Compound; Symmetry; Case; Functional; Remark; Result
Mo3Se2Te6W; #156; -; revPBE; doubtful: it includes the strain energy of another functional's geometry; ΔH_f -0.20 eV per atom
Ge2O8SiSn; #5; (100) in-plane biaxial strain of +3%; SevenNet-0 (machine-learned potential); -; cell volume per atom 17.2 Å³/atom
palladium indium antimonide (Pd2InSb); #51; -; DFT-PBE; -; "mass density 9.537 g/cc; average nearest-neighbor distance 2.737 Å; a-axis length 5.257 Å; lattice constant b 5.265 Å; c-axis lattice parameter 5.654 Å; average of the 7 shortest interatomic distances from the Pd site 2.859 Å"
ZrTaMn intermetallic; #74; (010) in-plane biaxial strain of -1%; PET-OMAD-S (machine-learned potential); -; "strain-induced change in total energy 2.483 meV per atom; ⟨σ_∥⟩ (tension positive) -2.559 GPa"
Ge2IrNi3Si2; #107; -1% strain applied along the [110] axis; DFT-PBE; -; ⟨ε_⊥⟩ 0.481 %
TiTe2 (titanium(IV) telluride); -; 2D slab; DFT (LDA); without LO-TO splitting; top zone-centre optical mode 274 cm-1
strontium rhodium chromium oxide (Sr3RhCrO6); #167; -; PBE+U; -; ΔH_f -2.55 eV per atom
strontium hafnium zirconium oxide (Sr2HfZrO6); #87; -; DFT (LDA); -; average electron effective mass 0.64 mₑ
SSeZr; -; 2D slab, ε_biax = +2% in plane; GFN1-xTB (tight binding); without LO-TO splitting; top zone-centre optical mode 257 cm-1
hafnium zirconium selenide (Hf4ZrSe10); -; 2D slab, ε_biax = +4.8% in plane; DFT (LDA); -; CBM depth below vacuum 5.21 eV
AsCaNaO4; #62; (001) in-plane biaxial strain of +3%; DFT-PBE; -; lowest ω_opt(Γ) (< 0 if imaginary) 73.17 cm-1
CuIn2AsS2; I-4m2; -; PET-MAD-S 1.6 (machine-learned potential); -; "C44 34.86 GPa; ν (Hill average) 0.321; polycrystalline longitudinal sound velocity 4.412 km/s; v_t (polycrystal) 2.265 km/s; θ_D from elastic constants 263.8 K"
barium iron hafnium oxide (BaFe2HfO6); #155; -; MACE-MPA-0 (machine-learned potential); -; cell volume per atom 12.4 Å³/atom
AsB3O6; C2; +3% uniaxial strain along [001], other dimensions held; HSE06@PBE; -; calculated VBM–CBM gap 5.86 eV
CdSSeZn; #25; (001) in-plane biaxial strain of -1%; DFT-r2SCAN; -; "strain-induced change in total energy 0.954 meV per atom; ⟨σ_∥⟩ (tension positive) -0.649 GPa"
lithium vanadium sulfide (Li2VS2); #115; -; PET-OMat-S (machine-learned potential); -; cell volume per atom 18.4 Å³/atom